{"formula": "Ag2ZnSiTe4", "sg": "I-42m", "case": "(102) surface", "xc": "DFT (r2SCAN)", "remark": "on (102), O next to Si, H to Te", "r2SCAN activation energy for dissociation of adsorbed H2O [eV]": 0.32, "r2SCAN transition-state energy for H2O dissociation [eV]": -0.53, "r2SCAN final-state (FS) energy of H2O split into neighbouring adsorbates [eV]": -1.19}
{"formula": "Zr6ON2", "sg": "P-31m", "xc": "r2SCAN+rVV10", "area-weighted mean surface energy from the Wulff construction [J m⁻²]": 2.06, "Wulff area fraction of the main facet family [%]": 38, "Wulff shape flatness": 1, "elongation of the equilibrium crystal habit": 1.07, "sphericity Ψ of the equilibrium particle shape": 0.95, "ΔE_f (5 nm particle) [eV/atom]": -1.351}
{"formula": "NdNiP2", "sg": "I-4m2", "xc": "DFT (r2SCAN)", "incompressibility [GPa]": 121}
{"formula": "CaCd3O4", "sg": "Cmmm", "xc": "r2SCAN+rVV10", "density [g cm⁻³]": 7.03, "E_compound − E_competing phases [meV atom⁻¹]": 3, "E_coh [eV/atom]": 4.00}
{"formula": "Ti4TaMo", "sg": "C2/m", "xc": "DFT (r2SCAN)", "ΔE_f [eV/atom]": -0.02}
{"formula": "Mn13Fe2", "sg": "P-1", "case": "(10-1) surface", "xc": "DFT (r2SCAN)", "surface energy [J m⁻²]": 1.96}
{"formula": "CoNi8", "sg": "I4/mmm", "xc": "r2SCAN+rVV10", "atomic volume [Å^3/atom]": 10.4}
{"formula": "ScInSe3", "sg": "Cmc21", "xc": "the study of doping limits (r2SCAN+rVV10, against HSE06's band edges)", "n-type Fermi-level pinning position below the conduction band edge [eV]": -0.29, "p-type Fermi level limit above E_v [eV]": 0.25}
{"formula": "GaAl3N4", "sg": "Pm", "case": "neutral point defect V_N, N-rich growth conditions", "xc": "DFT (r2SCAN)", "E_form [eV]": 5.21}
{"formula": "MnFeAl2", "sg": "Pmmm", "xc": "DFT (r2SCAN)", "atomic volume [Å^3/atom]": 13.2}
{"formula": "Cu3VSe3S", "sg": "R3m", "case": "point defect Vac_Se", "xc": "the study of a defect (r2SCAN, against HSE06's band edges)", "defect formation energy at mid-gap under the most favorable growth conditions [eV]": 2.76}
{"formula": "TmLuOs", "sg": "Pnma", "xc": "DFT (r2SCAN)", "atomic volume [Å^3/atom]": 22.2}
{"formula": "ScRuZn2", "sg": "I4/mmm", "case": "neutral Sc vacancy, Sc-rich", "xc": "DFT (r2SCAN)", "E_form [eV]": 3.01}
{"formula": "Li2Ho2Zn15", "sg": "R-3m", "xc": "r2SCAN+rVV10", "ΔE_f [eV/atom]": -0.29}
{"formula": "ScRhIn", "sg": "P-62m", "xc": "r2SCAN+rVV10", "ΔE_f [eV/atom]": -0.76}
{"formula": "Sb3AsSe6", "sg": "P21/m", "xc": "HSE06+D3", "ΔE_f [eV/atom]": -0.19}
{"formula": "Be31CrO32", "sg": "Cm", "xc": "hybrid DFT (HSE06)", "computed band gap [eV]": 3.26}
{"formula": "hcp Cu", "sg": "P63/mmc", "xc": "r2SCAN+rVV10", "net magnetic moment μ [Bohr magnetons per atom]": 0.00}
{"formula": "Ta2Cu", "sg": "P4/nmm", "xc": "DFT (r2SCAN)", "atomic volume [Å^3/atom]": 16.0}
{"formula": "Sr3GeN3", "sg": "R-3", "xc": "DFT (r2SCAN)", "net magnetic moment μ [Bohr magnetons per atom]": 0.00}
{"formula": "Ca13Al14", "sg": "C2/m", "xc": "DFT (r2SCAN)", "net magnetic moment μ [Bohr magnetons per atom]": 0.00}
{"formula": "Ba3Sc2F12", "sg": "P4/mbm", "xc": "r2SCAN+rVV10", "atomic volume [Å^3/atom]": 14.5}
{"formula": "TlTiSbO6", "sg": "P312", "xc": "DD-r2SCANH with spin-orbit coupling", "lowest direct band-to-band transition energy minus band gap in DD-r2SCANH [eV]": 0.25}
{"formula": "Li3In2", "sg": "R-3m", "xc": "RPBE", "remark": "−0.39 eV and −0.50 eV on other faces", "ΔE_H (RPBE) [eV]": -0.20}